Calculated properties

When a (010) film of Ti2GaGe3 (about 11 Å thick (on the ordered crystal's own axes), with Zr for the outermost Ti) is calculated with PBEsol, the electron work function is 4.35 eV. When the (11-20) surface of BaBePH (P3m1) (6.0 Å film) is calculated with HSE06, the VBM depth below vacuum is 4.02 eV. When the (1 1 0) facet of Fe3 Ni2 Pt1 (P4/mmm) (7.3 Å thick film) is calculated with HSEsol, the calculated band gap is 0.00 eV. When Mg substituting for Zn (site 2 of 2) in CdHgZn2Te4 (R3m) (1 in 8) is calculated with LDA (remark: doubtful: it includes the strain energy of another functional's geometry), the substitution energy is -0.80 eV. When Pt1 Ru1 Ta2 (I4/mmm) is calculated with HSE06, the density of states within about 0.2 eV of the Fermi energy is 0.524 states/eV per atom and the mean carrier speed at the Fermi energy is 6.780 10⁵ m/s. We ran PBEsol on a neutral missing O atom in alpha-K3NiO2 (pure-element reservoirs, 24-atom supercell) and found that its energy of formation is 4.66 eV. We ran PBEsol on the (0 0 1) facet of orthorhombic UB2C (12.2 Å thick film) and found that its electron work function is 4.69 eV. When In2 Mn1 S6 Zr2 (C2/m) is calculated with HSE06 (remark: not the ground state), the a is 6.415 Å, the lattice parameter b is 11.16 Å, the c-axis lattice parameter is 7.786 Å, the crystallographic density Dx is 4.077 g/cc, the average nearest-neighbour interatomic distance is 2.666 Å and the interaxial angle β in the conventional cell is 105.5 °. We ran HSE06+D3(BJ) on a neutral Hf vacancy (site 1 of 2) in CuInHf2O6 (R3) (40-atom cell) (remark: doubtful) and found that its calculated max. energy gap near EF is 1.826 eV. We ran BEEF-vdW on a (100) film of WAgCu (about 11 Å thick, with Au for the outermost Ag) and found that its electron work function is 4.78 eV. When Nb2 Pd1 (I4/mcm) is calculated with OFR2, the density of states within about 0.2 eV of the Fermi energy is 1.098 states/eV per atom. We ran r²SCAN on La on the Ca site (4-fold site) in calcium hafnium oxide (Cmcm) (1/8 substitution) and found that its a is 7.985 Å, its lattice parameter b is 8.057 Å, its c-axis lattice parameter is 8.089 Å, its mean dopant-site bond length (CN = 4) is 2.433 Å and its lattice volume change on a per-atom basis is 1.146 %. When Ag2In2GaSn3 (C222) is calculated with r²SCAN, the density of states within about 0.4 eV of the Fermi energy is 0.347 states/eV per atom. We ran BEEF-vdW on a sheet of Te5 V1 (Cmcm) (thickness of 2 layers) and found that its net magnetic moment μ is 0.17 μB/atom. We ran r²SCAN on Ag1 Gd1 Si1 (P-62m) and found that its density of states within about 0.4 eV of the Fermi energy is 0.201 states/eV per atom, its spin polarization around the Fermi energy is 1.55 %, its polycrystalline shear modulus in the Voigt-Reuss-Hill approximation is 54.59 GPa, its aggregate Young's modulus Y (VRH) is 136.4 GPa, its elastic stiffness c11 is 148.2 GPa and its elastic stiffness c12 is 50.85 GPa. We ran HSE06 on V substituting for Mo in Rb2MoO2S2 (C2/c) (1 in 4) and found that its calculated max. energy gap near EF is 1.700 eV, its calculated energy gap between occupied and unoccupied states is 1.552 eV, its M_tot per cell is 1 μB and its highest spin magnetic moment among all atomic sites is 0.348 μB. When the (1 0 1) facet of Ir1 Ru2 Si3 (P4/mmm) (5.6 Å thick film) is calculated with r²SCAN, the average nearest-neighbour interatomic distance is 2.392 Å, the film thickness (nucleus to nucleus) is 4.707 Å and the minimum interatomic distance is 2.337 Å. We ran HISS on the (1 0 0) facet of Bi1 Ca2 Cd1 Sb1 (Cmc21) (9.3 Å thick film) and found that its calculated band gap is 0.82 eV. We ran optB88-vdW on the (1 0 0) facet of Ag1 Sr8 (I4/mmm) (20.5 Å thick film) (remark: doubtful: it includes the strain energy of another functional's geometry) and found that its γ_surf is 0.40 J/m^2. We ran PBEsol on the (1 0 0) facet of Ca2 Mg1 Ni2 (Immm) (12.4 Å thick film) and found that its γ_surf is 1.01 J/m^2. When the (11-20) surface of UBi2O6 (P-3m1) (3.9 Å film) is calculated with PBEsol, the calculated minimum direct band gap is 2.161 eV. We ran HSE12s on the (0 0 1) facet of F1 Mg2 N1 (I41/amd) (7.5 Å thick film) and found that its absorptance of the freestanding film at 589 nm is 0.000 % and its absorptance of the freestanding film at 193 nm is 6.611 %. When Au on the Pd site (12-fold site) in Ge1 In1 Pd5 (P4/mmm) (1/20 substitution) is calculated with r²SCAN, the substitution energy is 0.12 eV. We ran PET-OMat-S (machine-learned potential) on a neutral I vacancy in Tl6SI4 (P4/mnc) (44-atom cell, from the pure elements) and found that its energy of formation is 1.86 eV. When P on the N site (5-fold site) in Ca7 Mg2 N6 (C2/m) (1/12 substitution) is calculated with HSE06, the calculated max. energy gap near EF is 2.152 eV and the calculated energy gap between occupied and unoccupied states is 2.152 eV. We ran HSE06 on a neutral missing Cl atom in Cl6 Cs1 Li1 Te1 (P312) (supercell of 27 atoms) (remark: doubtful) and found that its calculated max. energy gap near EF is 1.744 eV. We ran PBEsol on SrInSn4 (Immm) and found that its lowest ω_opt(Γ) (< 0 if imaginary) is 47.69 cm⁻¹. We ran r²SCAN on Ca1 In4 N4 Zn3 (I4mm) and found that its volume per atom is 16.6 Å³ per atom. When Ca1 F8 Mg3 (Immm) is calculated with PBE0, the bulk elastic modulus is 89 GPa. When Pd1 Y1 Zn1 (P-62m) is calculated with optPBE-vdW, the density of states within about 0.4 eV of the Fermi energy is 0.661 states/eV per atom. When a neutral Si vacancy (site 2 of 2) in W2TiSi2C5 (R3m) (40-atom cell) is calculated with r²SCAN, the density of states within about 0.4 eV of the Fermi energy is 0.323 states/eV per atom. When a (110) film of Ca1 Ir1 Y1 (thickness: approx. 7 Å) is calculated with r²SCAN, the VBM depth below vacuum is 3.11 eV.